DFT results

## ScInN2 (space group R-3m), at 8 GPa
DFT (PBEsol) results
theoretical band gap: 1.85 eV

## Y2LaCu (space group P4mm)
DFT (PBEsol) results
C13: 36.39 GPa
C33: 60.57 GPa
C44: 27.67 GPa
Drude ħω_p (rms average over x, y and z): 3.802 eV
basal-plane Drude plasma energy ħω_p: 4.203 eV
unscreened plasma frequency along c: 2.834 eV

## Sc3LiAl2 (space group P4/mmm)
vdW-DF3-opt1 results
formation enthalpy: -0.29 eV per atom

## Nb4TaMo3 (space group P4/mmm)
PET-MAD-S 1.6 (machine-learned potential) results
C44: 49.77 GPa
VRH Poisson's ratio: 0.316
longitudinal sound speed in the polycrystalline material: 4.694 km s⁻¹
speed of sound (shear waves, polycrystal): 2.434 km s⁻¹
ΘD (elastic): 314.3 K